Measurements on ZnS (phase not stated) find an ionisation energy of 7.5 eV (photothreshold). When a (10-10) slab of wurtzite ZnS (thickness t = 13.1 Å) is calculated with LDA, the ionization energy is 6.18 eV. When monoclinic ScGaO3 in C2/m is calculated with SevenNet-0 (machine-learned potential), the shear modulus (Hill average) is 59.44 GPa, the Young's modulus (Hill average) is 155.9 GPa and the highest zone-centre vibration of the computed cell is 689.3 cm⁻¹. When a (111) film of Cu (about 10 Å thick, with Sb for the outermost Cu) is calculated with PBE, the work function is 3.50 eV. When monoclinic SnGe2N4 in P21/m is calculated with PBEsol, the longitudinal speed of sound in a polycrystal is 6.489 km/s, the transverse speed of sound in a polycrystal is 3.139 km/s and the elastic Debye temperature is 438.6 K. We ran RPBE on Ge substituting for As (site 2 of 5) in trigonal Al6As5Sb in P3m1 (dopant: Ge, 5%) (remark: doubtful: the moment doesn't fit the electron count, so bands are partly filled on this k-mesh) and found that its net spin moment of the cell is 0.555 μB and its largest spin moment on one atom is 0.087 μB. When a (10-10) slab of trigonal In6SbAs2P3 in P31m (thickness t = 13.0 Å) is calculated with r2SCAN+D3(BJ), the surface energy is 0.65 J/m². We ran PBE on Co substituting for Pt (next to 1 Al, 3 P and 4 Ti) in rhombohedral Ti2Pt2AlP in R3m (on 1 of 8 sublattice sites) and found that its lattice constant a is 4.152 Å, its lattice constant c is 20.54 Å, its mean distance from the doped site to its 8 nearest neighbours is 2.441 Å and its change in volume per atom is -2.221 %. When a neutral vacancy on the Ga sublattice (4-fold site) in inverse spinel MgGa2O4 in Imma (supercell of 28 atoms) is calculated with PBEsol, the net spin moment of the cell is 3 μB and the largest spin moment on one atom is 0.567 μB.